First-principles data

| Formula | System | Method | Remark | Result |
|---|---|---|---|---|
| aqueous cleavage of the Si-H bond of Si(OH)-H on an edge of a ten-atom cage cut from silicon and capped with H, as on a (100) face (a cluster model of silicon) by OH⁻ | 3 added explicit waters, c(etchant) = 1 mol/L, along the associative path | ωB97M-V/SMD//B3LYP-D4 | this method missed its lab check | E_el(reactant complex) − E_el(separated reactants) -89.8 kJ mol⁻¹; electronic energy of the first saddle point (Si–O bond formation) measured from the separated reactants -30.8 kJ mol⁻¹; ΔE_elec of the intermediate (adduct) vs. separated reactants -76.1 kJ mol⁻¹; electronic energy of the second transition state relative to the separated reactants (Si-H breaks and 2 H transfers) -21.5 kJ/mol; electronic energy ΔE of the product complex referenced to the free reactants -134.0 kJ mol⁻¹ |
| the aqueous cleavage of the B-O bond of B(OH)2-OSi(OH)3 (a cluster model of borosilicate glass) by F⁻ | 3 further explicit waters, etchant at 1 mol/L, associative path | ωB97M-V/SMD//B3LYP-D4 | this method missed its lab check | E_el(reactant complex) − E_el(separated reactants) -68.6 kJ mol⁻¹; electronic energy of the first saddle point (B–F bond formation) measured from the separated reactants -48.6 kJ mol⁻¹; ΔE_elec of the intermediate (adduct) vs. separated reactants -80.0 kJ mol⁻¹; electronic energy of the boron–oxygen bond cleavage transition state (TS2) referenced to the infinitely separated reactants -10.7 kJ mol⁻¹; electronic energy ΔE of the product complex referenced to the free reactants -74.0 kJ mol⁻¹ |
| the aqueous cleavage of the Si-Si bond of Si(OH)-Si at a corner of a ten-atom cage cut from silicon and capped with H, as on a (111) face (a cluster model of silicon) by water | 3 further explicit waters, in pure water, associative path | ωB97M-V/SMD//B3LYP-D4 | this method missed its lab check | E_el(reactant complex) − E_el(separated reactants) -33.3 kJ mol⁻¹; relative electronic energy of the first intermediate (adduct, separated reactants = 0) 39.3 kJ mol⁻¹; ΔE_elec of INT2 (bond broken, new group on the center) vs. separated reactants 55.3 kJ mol⁻¹; ΔE_elec of the third TS (2 H transfers) relative to the isolated reactants 65.0 kJ mol⁻¹; electronic energy ΔE of the product complex referenced to the free reactants -100.0 kJ mol⁻¹ |
| the aqueous cleavage of the P-O bond of [PH(O)(OH)-OPH(O)2]⁻ by water | 3 further explicit waters, in pure water, direct path with no adduct | ωB97M-V/SMD//B3LYP-D4 | this method missed its lab check | E_el(reactant complex) − E_el(separated reactants) -59.1 kJ mol⁻¹; electronic energy of the transition state relative to the separated reactants (P-O forms, P-O breaks and H transfer) 39.8 kJ/mol; electronic energy ΔE of the product complex referenced to the free reactants -79.0 kJ mol⁻¹ |
| aqueous cleavage of the Si-O bond of Si(OPO(OH)2)(OSiH3)2-OSiH3 (a cluster model of SiO2) by HF | 3 added explicit waters, c(etchant) = 1 mol/L, along the associative path | ωB97M-V/SMD//B3LYP-D4 | this method missed its lab check | E_el(reactant complex) − E_el(separated reactants) -58.3 kJ mol⁻¹; ΔE_elec of TS1 (Si–F formation, H transfer) vs. separated reactants -39.5 kJ mol⁻¹; relative electronic energy of the first intermediate (adduct, separated reactants = 0) -63.3 kJ mol⁻¹; electronic energy ΔE of the second TS (transfer of H) measured from the separated reactants -47.8 kJ mol⁻¹; INT2 (adduct) electronic energy relative to infinitely separated reactants -51.9 kJ mol⁻¹; ΔE(TS3, Si–O cleavage) relative to isolated reactants -46.7 kJ mol⁻¹ |
| aqueous cleavage of the Ti-N bond of Ti(OH)3-NH2 (a cluster model of the oxidised surface of a nitride of Ti) by HO2⁻ (keeping its O-O bond) | 3 additional explicit H₂O, etchant at 1 mol L⁻¹, path starting with binding of the new group at the metal center | ωB97M-V/SMD//B3LYP-D4 | this method missed its lab check; includes the metal's uptake of water; the metal may hold too few waters | E_el(reactant complex) − E_el(separated reactants) -110.2 kJ mol⁻¹; electronic energy of the first saddle point (Ti–O bond formation) measured from the separated reactants -66.1 kJ mol⁻¹; electronic energy change from separated reactants to the intermediate in which the metal has gained a ligand other than water and the bond is still intact -116.3 kJ mol⁻¹; electronic energy of the titanium–nitrogen bond cleavage transition state (TS2) referenced to the infinitely separated reactants -80.1 kJ mol⁻¹; electronic energy ΔE of the product complex referenced to the free reactants -129.2 kJ mol⁻¹ |
| Zr–O bond-breaking reaction of the ZrO₂ model cluster Zr(OH)₃-OZr(OH)₃ with HO₂⁻ (O–O bond retained) in water | 3 additional explicit H₂O, etchant at 1 mol L⁻¹, path starting with binding of the new group at the metal center | ωB97M-V/SMD//B3LYP-D4 | this method missed its lab check; includes the metal's uptake of water; the metal may hold too few waters; forms with a further bridge, which can be much lower, were left out | E_el(reactant complex) − E_el(separated reactants) -155.2 kJ mol⁻¹; ΔE_el(INT1, bond intact, new non-aqua ligand on the metal) vs. separated reactants -165.1 kJ mol⁻¹; electronic energy ΔE of the second TS (transfer of H) measured from the separated reactants -154.0 kJ mol⁻¹; electronic energy ΔE of intermediate 2 measured from the isolated reactants, with the bond retained and a new non-aqua ligand on the metal -179.0 kJ mol⁻¹; electronic energy of the third transition state relative to the separated reactants (Zr-O forms and H transfer) -157.1 kJ/mol; electronic energy of the third intermediate relative to the separated reactants (with the bond whole and a new group other than water on the metal) -206.1 kJ/mol |
| the aqueous cleavage of the Si-Si bond of SiH2(SiH3)-SiH3 (a cluster model of silicon) by HO2⁻ (keeping its O-O bond) | 3 further explicit waters, etchant at 1 mol/L, associative path | ωB97M-V/SMD//B3LYP-D4 | this method missed its lab check | E_el(reactant complex) − E_el(separated reactants) -29.5 kJ mol⁻¹; electronic energy of the first saddle point (Si–O bond formation) measured from the separated reactants -25.3 kJ mol⁻¹; relative electronic energy of the first intermediate (adduct, separated reactants = 0) -34.9 kJ mol⁻¹; ΔE_elec of INT2 (bond broken, new group on the center) vs. separated reactants 4.6 kJ mol⁻¹; electronic energy of the third transition state (hydrogen transfer) with respect to the separated reactants 9.2 kJ mol⁻¹; electronic energy ΔE of the product complex referenced to the free reactants -110.2 kJ mol⁻¹ |
| aqueous Ge-H bond breaking on germanium (GeH(GeH₃)₂-H cluster) with H₃PO₄ as the etching species | 1 M etchant, +3 explicit H2O, direct reaction, no adduct formed | ωB97M-V/SMD//B3LYP-D4 | this method missed its lab check | E_el(reactant complex) − E_el(separated reactants) -32.1 kJ mol⁻¹; electronic energy of the transition state relative to the separated reactants (Ge-O forms, Ge-H breaks and 3 H transfers) 96.6 kJ/mol; electronic energy ΔE of the product complex referenced to the free reactants -26.5 kJ mol⁻¹ |
| Si(OH)₃-SiH₃ + CH3CO3H reaction (aqueous Si-Si oxidation, cluster model of Si) | stepwise oxidation mechanism, 3 additional explicit waters, etchant concentration 1 mol/L | ωB97M-V/SMD//B3LYP-D4 | this method missed its lab check | E_el(reactant complex) − E_el(separated reactants) -44.8 kJ mol⁻¹; electronic energy of the first saddle point (Si–O bond formation) measured from the separated reactants 17.6 kJ mol⁻¹; ΔE_elec of the intermediate (adduct) vs. separated reactants -8.0 kJ mol⁻¹; electronic energy of the second transition state relative to the separated reactants (Si-O forms, Si-Si breaks and O-O breaks) 7.0 kJ/mol; electronic energy ΔE of the product complex referenced to the free reactants -605.9 kJ mol⁻¹ |
| the aqueous cleavage of the Si-O bond of Si(OH)2F-OSiH3 (a cluster model of SiO2) by HO2⁻ (keeping its O-O bond) | 3 further explicit waters, etchant at 1 mol/L, associative path | ωB97M-V/SMD//B3LYP-D4 | this method missed its lab check | E_el(reactant complex) − E_el(separated reactants) -91.0 kJ mol⁻¹; electronic energy of the first saddle point (Si–O bond formation) measured from the separated reactants -70.1 kJ mol⁻¹; ΔE_elec of the intermediate (adduct) vs. separated reactants -97.4 kJ mol⁻¹; electronic energy of the silicon–oxygen bond cleavage transition state (TS2) referenced to the infinitely separated reactants -31.2 kJ mol⁻¹; electronic energy ΔE of the product complex referenced to the free reactants -61.8 kJ mol⁻¹ |
| GeH₂(SiH₃)-SiH₃ + ClO⁻ reaction in aqueous solution (Ge–Si bond oxidation, SiGe cluster model) | one-step oxidation, [etchant] = 1 M, 3 extra explicit H2O | ωB97M-V/SMD//B3LYP-D4 | this method missed its lab check | E_el(reactant complex) − E_el(separated reactants) -23.9 kJ mol⁻¹; electronic energy of the transition state relative to the separated reactants (Ge-O forms, Si-O forms, Ge-Si breaks and O-Cl breaks) -9.8 kJ/mol; electronic energy ΔE of the product complex referenced to the free reactants -445.7 kJ mol⁻¹ |
| hydrolytic Si–O cleavage facilitated by aqueous H₂PO₄⁻ in a SiF₃-OSi(OH)₃ cluster representing SiO₂ | 3 added explicit waters, c(etchant) = 1 mol/L, along the associative path | ωB97M-V/SMD//B3LYP-D4 | this method missed its lab check | E_el(reactant complex) − E_el(separated reactants) -57.2 kJ mol⁻¹; relative electronic energy of the first intermediate (adduct, separated reactants = 0) -79.9 kJ mol⁻¹; electronic energy ΔE of the second TS (transfer of H) measured from the separated reactants -67.4 kJ mol⁻¹; INT2 (adduct) electronic energy relative to infinitely separated reactants -97.0 kJ mol⁻¹; electronic energy of the third transition state (hydrogen transfer) with respect to the separated reactants -48.5 kJ mol⁻¹; electronic energy of the third intermediate (an adduct) with respect to the isolated reactants -49.3 kJ mol⁻¹ |
| aqueous Si-Cl bond hydrolysis in the halogen-etched Si model cluster SiH₂(SiH₃)-Cl | 3 additional explicit water molecules, pure water, associative mechanism | ωB97M-V/SMD//B3LYP-D4 | this method missed its lab check | E_el(reactant complex) − E_el(separated reactants) -23.4 kJ mol⁻¹; ΔE_elec of the intermediate (adduct) vs. separated reactants -33.7 kJ mol⁻¹; electronic energy of TS2 (Si–Cl bond cleavage and 2 H transfers) relative to separated reactants -21.6 kJ mol⁻¹; electronic energy ΔE of the product complex referenced to the free reactants -41.0 kJ mol⁻¹ |
| Si–H bond cleavage in the silicon cluster model SiH(SiH₃)₂-H by H₂F₃⁻ in aqueous solution | 3 added explicit waters, c(etchant) = 1 mol/L, along the associative path | ωB97M-V/SMD//B3LYP-D4 | this method missed its lab check | E_el(reactant complex) − E_el(separated reactants) -20.2 kJ mol⁻¹; relative electronic energy of TS1 (Si–F formation and 2 H transfers, separated reactants taken as zero) 15.3 kJ mol⁻¹; ΔE_elec of the intermediate (adduct) vs. separated reactants 5.2 kJ mol⁻¹; electronic energy of the second transition state relative to the separated reactants (Si-H breaks and 2 H transfers) 32.0 kJ/mol; electronic energy ΔE of the product complex referenced to the free reactants -80.2 kJ mol⁻¹ |
| wet-etch step in which HF(aq) with HCl(aq) cleaves the Si-Si bond of Si(SiH₃)F₂-SiH₃ (cluster model of Si) | associative mechanism, 3 additional explicit waters, preformed etchant complex at 1 mol/L | ωB97M-V/SMD//B3LYP-D4 | this method missed its lab check | E_el(reactant complex) − E_el(separated reactants) -42.8 kJ mol⁻¹; ΔE_elec of TS1 (Si–F formation, H transfer) vs. separated reactants -26.5 kJ mol⁻¹; ΔE_elec of the intermediate (adduct) vs. separated reactants -37.5 kJ mol⁻¹; electronic energy of the second transition state relative to the separated reactants (Si-Si breaks and H transfer) 36.8 kJ/mol; electronic energy ΔE of the product complex referenced to the free reactants -164.6 kJ mol⁻¹ |